Calculated properties

Li3Al2GaO6 (space group C2/m) by GGA-PBEsol -> m_e* 0.51 m0
GaAl2As3, (010) film, about 12 Å thick ({110} on the underlying cubic axes), with P for the outermost As by PW91 -> electron affinity (EA) 4.23 eV
sylvite (muriate of potash), (0 0 1) slab, 12.4 Å film by PBE+D3(BJ) (remark: doubtful: it includes the strain energy of another functional's geometry) -> γ_surf 0.23 J/m^2 [measured: surface energy 0.11 J/m² (single crystal, (001) face, 298 K, in air, cleavage)]
MgPb4Se3Te2 (space group #8) by mBJ -> m_h* (harmonic average over directions) 0.244 m0
(1 1 0)-oriented cubic gallium monoarsenide surface, 6.0 Å film by PW91 -> electron affinity (EA) 4.67 eV [measured: electron affinity 4.05 eV (single crystal, (110) face, cleaved surface)]
CdNiSe2 (cadmium nickel selenide) (space group #160), (11-20) slab, 6.1 Å film by GGA-PBE -> net magnetization 0.16 Bohr magnetons per atom
TaNbN2 (space group P-6m2) by LDA -> formation energy per atom -1.58 eV/atom
Zr4CN3 (space group #221) by GGA-PBE (remark: doubtful: it includes the strain energy of another functional's geometry) -> mixing energy relative to ZrN and ZrC in the Fm-3m structure -35.33 meV atom⁻¹